DFT-PBEsol predicts that interstitial S in alpha-quartz SiO2 (P3221) (in the lowest form on its migration path) (remark: a rival form or path lies close; not checked against measurements) has a V_rel (q = -2, E_F = VBM) of 31.6 Å^3 and a relaxation volume in charge state -2 with the Fermi level at the conduction band minimum of 6.6 Å^3.
r2SCAN-D4//ωB97X-D3(BJ) gives the gas-phase dissociative electron attachment e⁻ + AlClBr → AlBr + Cl⁻ (remark: not checked against measurements) a 0 K thermochemical threshold energy of -0.22 eV.
DFT-HSE06 gives Gd,Ge-codoped polar orthorhombic (Pca2_1) ZrO2 with Gd on 6.25% and Ge on 3.12% of the cation sites and compensating vacancies on 1.56% of the O sites (stress-free, one quasi-random Zr29Gd2GeO63 cell) (remark: not checked against measurements) a Hill bulk modulus, B_H of 194 GPa and a Hill average of the shear modulus, μ_H of 88 GPa.
HSE06-D3(BJ)//r2SCAN+rVV10 predicts that the reaction Zr(OiPr)2* + 2 F* → Zr vacancy + ZrF2(OiPr)2(g) at a top Zr atom (originally bonded to 6 F) on (100) crystal plane of beta-phase ZrF4, as a surface (1.54 nm² cell) (remark: not checked against measurements; a state may be metastable) has an etch product desorption energy of 3.86 eV.